Formula & Symmetry & System & Functional & Bulk modulus [GPa] \\
\hline
W$_{4}$Sn$_{4}$O$_{17}$ & P1 & - & r²SCAN+U & 68 \\
BiSnLa$_{2}$ & Cmcm & - & r²SCAN+rVV10 & 55 \\
La$_{2}$TlKSe$_{4}$ & R$\bar{3}$m & - & r²SCAN+rVV10 & 39 \\
VIrO$_{4}$ & Cmcm & - & r²SCAN+U & 112 \\
AlRbSi & P4/nmm & - & r2SCAN & 19 \\
Re$_{4}$Zn$_{3}$Si$_{5}$O$_{6}$N$_{10}$ & R3m & spin polarization neglected & r2SCAN & 269 \\
LiCuSnS3 & Cc & - & r2SCAN & 49 \\
Y2GeSi & P21/m & - & r2SCAN & 89 \\
In$_{5}$Mg$_{3}$TlTe$_{12}$ & C2 & - & r²SCAN+rVV10 & 27 \\
Ba8Bi4Sc3GaO24 & Pm-3m & - & r2SCAN & 138 \\
GaIr$_{4}$Sc$_{5}$ & Pmma & - & r2SCAN & 151 \\
Ta$_{11}$Hf$_{2}$Mg$_{2}$Na & P4/mmm & - & r2SCAN & 82 \\
Sc$_{2}$SbSe & P6$_{3}$/mmc & - & r2SCAN & 76 \\
MnPd15S16 & I-4 & - & r2SCAN & 116 \\
CoIr2 & Immm & - & r2SCAN & 300 \\
BiSr$_{5}$P$_{2}$F & I4/mcm & - & r2SCAN & 43 \\